crystal, symmetry, case, method, remark, result
gaseous butylphosphonic acid (BuPO3H2), -, "P atom (bonded to 3 O and C), isolated molecule", r²SCAN on r²SCAN+rVV10 geometries, -, "Bader charge on P in the ground state 3.45 e; P Bader charge (core-hole state, incl. hole charge) 2.74 e"
clean InP(110), -, "surface P atom (bonded to H and 3 In; 0.4 Å below the adsorbate-free surface's top heavy atom) beside reacted HCl (split into Cl (on In) and H (on P)), coverage = 0.68/nm2", r²SCAN on r²SCAN+rVV10 geometries, other products may be lower, "Bader charge on P in the ground state -0.19 e; P Bader charge (core-hole state, incl. hole charge) -0.58 e"
α-quartz silica, P3221, "Hf-P pair (Hf_Si–P_Si), charge +1, atom: P with 4 O at 1.51 to 1.54 Å, part of the defect", r²SCAN, -, ground-state Bader charge of P 3.81 e
Ir(111) slab with a p(2×2) array of O adatoms in threefold fcc positions (¼ monolayer), -, "P atom (in HP; bonded to H, and to O and 2 Ir of the surface) of reacted PH3 (split into HP (on Ir and O), OH (with O from the slab, with no bond to the surface) and H (on Ir)), coverage = 0.98/nm2", r²SCAN on r²SCAN+rVV10 geometries, other products may be lower, "Bader charge on P in the ground state 1.61 e; P Bader charge (core-hole state, incl. hole charge) 0.72 e; Bader electrons gained by the adsorbate upon core-hole creation (overestimates the charge transfer) 1.35"
alpha-alumina, R-3c, "Al-site P (P_Al), charge -2, atom: P with 3 O at 1.93 to 1.94 Å and 1 Al at 2.51 Å, part of the defect", r²SCAN, -, ground-state Bader charge of P 0.58 e
hexagonal SiC (silicon carbide), P63mc, "substitutional P on the Si site at the (3,1) single Shockley stacking fault on the (0001) plane, 4H polytype, Zhdanov notation read towards the Si face, charge state +1", r²SCAN (VASP), -, "Q_Bader(P), site nearest the fault plane 2.1 e; minimum P–C separation for the site nearest the fault plane 1.819 Å; P off-site displacement (site nearest the fault plane) 0.00 Å; Bader charge on P in the bulk-like region far from the fault 2.1 e; d_min(P–C) far from the fault 1.817 Å; distance of the P atom from its ideal site in the bulk-like region far from the fault 0.00 Å"
wurtzite gallium nitride, -, "As-P pair (As_N–P_N), charge +2, atom: P with 4 Ga at 2.26 to 2.48 Å and 1 As at 2.46 Å, part of the defect", r²SCAN, -, ground-state Bader charge of P -0.83 e
zincblende gallium phosphide, F-43m, "Ga-site Si (Si_Ga), charge +1, atom: P with 1 Si at 2.28 Å and 3 Ga at 2.40 Å, 2.3 Å from the defect", r²SCAN, -, ground-state Bader charge of P -1.03 e; change in P Bader charge relative to the perfect crystal -0.23 e
cubic Al3Sc (scandium trialuminide), Pm-3m, "P bound to the Sc vacancy, P with 8 Al and 1 Sc neighbors", r²SCAN, -, net Bader charge of phosphorus -2.48 e; Bader atomic volume of phosphorus 26.8 Å³
cubic AlN (aluminum nitride), F-43m, "P_N at the (111) intrinsic stacking fault, q = 0", r²SCAN (VASP), -, "Q_Bader(P), site nearest the fault plane -2.3 e; minimum P–Al separation for the site nearest the fault plane 2.176 Å; P off-site displacement (site nearest the fault plane) 0.01 Å; Bader charge on P in the bulk-like region far from the fault -2.3 e; d_min(P–Al) far from the fault 2.177 Å; distance of the P atom from its ideal site in the bulk-like region far from the fault 0.01 Å"
TiAl, P4/mmm, "P migration by the interstitial mechanism, at the highest saddle for diffusion in three dimensions, P next to 3 Al and 3 Ti, host Al displaced off the lattice sites", r²SCAN, "run without spin, though r2SCAN would give the crystal moments", net Bader charge of phosphorus -2.30 e; Bader atomic volume of phosphorus 22.3 Å³
cubic Ge (germanium), Fd-3m, "P substituting for Ge at the (111) coherent twin boundary, defect charge 0, associated charge carrier included, high-doping limit", r²SCAN (VASP), -, "Q_Bader(P), site nearest the fault plane -0.6 e; minimum P–Ge separation for the site nearest the fault plane 2.430 Å; P off-site displacement (site nearest the fault plane) 0.01 Å; Bader charge on P in the bulk-like region far from the fault -0.6 e; d_min(P–Ge) far from the fault 2.432 Å; distance of the P atom from its ideal site in the bulk-like region far from the fault 0.00 Å"
cubic GaAs (gallium arsenide), F-43m, "P substituting for As at the (111) coherent twin boundary, rotational twin, charge state 0", r²SCAN (VASP), -, "Q_Bader(P), site nearest the fault plane -0.8 e; minimum P–Ga separation for the site nearest the fault plane 2.394 Å; P off-site displacement (site nearest the fault plane) 0.00 Å; Bader charge on P in the bulk-like region far from the fault -0.8 e; d_min(P–Ga) far from the fault 2.393 Å; distance of the P atom from its ideal site in the bulk-like region far from the fault 0.00 Å"
Rh, Fm-3m, P on Rh's site at the top of the slip by 1/6[11-2] on (111), r²SCAN, -, "Q_Bader(P), site nearest the fault plane -0.08 e; shortest interatomic distance from P at the site adjacent to the fault plane (closest site) 2.533 Å; Bader charge on P in the bulk-like region far from the fault -0.08 e; shortest bond length of P in the bulk-like region away from the fault 2.486 Å; relaxation volume at a bulk-like site far from the fault plane -1.4 Å³"
"bare NiSi(010), in the setting Pnma, whose b is the shortest axis", -, "P atom (in Cl2P; bonded to 2 Cl, and to 2 Si of the surface) of reacted PCl3 (split into Cl2P (on Ni and Si) and Cl (on Si)), coverage 0.89 per nm²", r²SCAN on r²SCAN+rVV10 geometries, "the thin slab distorts; the surface is metastable, as it has a lower form; other products may be lower", "Bader charge on P in the ground state 0.27 e; P Bader charge (core-hole state, incl. hole charge) -0.22 e; Bader electrons gained by the adsorbate upon core-hole creation (overestimates the charge transfer) 1.04"
amorphous HfO2 bearing 6.7 OH groups per square nanometer, -, "P atom (bonded to 3 H, and to Hf of the surface) of intact adsorbed PH3, coverage = 0.84/nm2", r²SCAN on r²SCAN+rVV10 geometries, "one small patch, and a learned potential made the glass", "Bader charge on P in the ground state 1.44 e; P Bader charge (core-hole state, incl. hole charge) 0.31 e; Bader electrons gained by the adsorbate upon core-hole creation (overestimates the charge transfer) 0.19"
cubic Si (silicon), Fd-3m, "brittle cleavage along a (100) sheet of P solutes occupying Si lattice sites, 1 P per 4 primitive in-plane unit cells (planar density 1.69 × 10¹⁴ cm⁻²), electrically neutral cell, fracture plane between layers 1.36 Å apart, P inside the crystal before fracture", r²SCAN, -, net Bader charge of phosphorus -1.47 e; shortest P-Si interatomic distance 2.346 Å; dilation normal to the plane of the sheet -0.08 Å
phosphorus interstitial in amorphous WN, -, "optimized from starting points in the largest free-volume pockets, avg. over sites", r²SCAN, a learned potential made the glass, q_Bader(P) at the lowest-barrier saddle point -0.08 e; Bader volume of P at the saddle point of the lowest-barrier hop 15.1 Å³; on-site magnetic moment of phosphorus at the saddle point of the lowest-activation-energy hop 0.0 μB; shortest interatomic distance to P at the saddle point of the minimum-barrier jump 2.15 Å
cubic Al (aluminum), Fm-3m, P substituting for Al at the (111) coherent twin boundary, r²SCAN (VASP), -, "Q_Bader(P), site nearest the fault plane -1.8 e; minimum P–Al separation for the site nearest the fault plane 2.705 Å; P off-site displacement (site nearest the fault plane) 0.14 Å; Bader charge on P in the bulk-like region far from the fault -1.7 e; d_min(P–Al) far from the fault 2.808 Å; distance of the P atom from its ideal site in the bulk-like region far from the fault 0.00 Å"
Cu, Fm-3m, "cleavage through a sheet of P on Cu sites in the (111) plane, 4.52 P per nm² or 1 per 4 primitive cells of the plane, neutral cell, cut between atomic planes 2.06 Å apart, with P on the relaxed surface after cleaving", r²SCAN, -, net Bader charge of phosphorus -0.58 e; shortest P-Cu interatomic distance 2.525 Å; signed perpendicular distance Δz of P above the outermost atom of the host 0.02 Å
2H-molybdenum disulfide, P63/mmc, "N-P pair (N_S–P_S), 2H polytype, at the measured lattice, charge 0, atom: P with 1 N at 2.02 Å and 3 Mo at 2.42 Å, part of the defect", r²SCAN, -, ground-state Bader charge of P 0.01 e
tetragonal CuAl2 (copper dialuminide), I4/mcm, "interstitial P (P_i) diffusion, at the highest-energy transition state for diffusion along [001], P coordinated by 5 Al and 4 Cu", r²SCAN, -, net Bader charge of phosphorus -2.08 e; Bader atomic volume of phosphorus 22.8 Å³
an extra P atom in amorphous Ta36Si14N50, -, "relaxed from the largest voids, mean over sites", r²SCAN, a learned potential made the glass, q_Bader(P) at the lowest-barrier saddle point -0.58 e; Bader volume of P at the saddle point of the lowest-barrier hop 19.1 Å³; on-site magnetic moment of phosphorus at the saddle point of the lowest-activation-energy hop 0.0 μB; shortest interatomic distance to P at the saddle point of the minimum-barrier jump 2.01 Å
hexagonal InN (indium nitride), P63mc, "P_N at the (10-10) IDB* inversion domain boundary, q = 0", r²SCAN, -, "Q_Bader(P), site nearest the fault plane -1.14 e; shortest interatomic distance from P at the site adjacent to the fault plane (closest site) 2.416 Å; Bader charge on P in the bulk-like region far from the fault -1.10 e; shortest bond length of P in the bulk-like region away from the fault 2.432 Å; relaxation volume at a bulk-like site far from the fault plane 15.9 Å³"
bare NiAl(110), -, "P atom (bonded to 3 Cl, and to Ni of the surface) of intact adsorbed PCl3, coverage 1.08 per nm²", r²SCAN on r²SCAN+rVV10 geometries, "at best metastable, as a reacted form is lower", "Bader charge on P in the ground state 1.41 e; P Bader charge (core-hole state, incl. hole charge) 0.57 e; Bader electrons gained by the adsorbate upon core-hole creation (overestimates the charge transfer) 1.07"
hexagonal TaSi2 (tantalum disilicide), P6222, "substitutional P on the Si site at a stacking fault on the (0001) plane, fault vector 1/6[2-1-10]", r²SCAN, -, "Q_Bader(P), site nearest the fault plane -1.05 e; shortest interatomic distance from P at the site adjacent to the fault plane (closest site) 2.533 Å; Bader charge on P in the bulk-like region far from the fault -1.05 e; shortest bond length of P in the bulk-like region away from the fault 2.559 Å; relaxation volume at a bulk-like site far from the fault plane -1.1 Å³"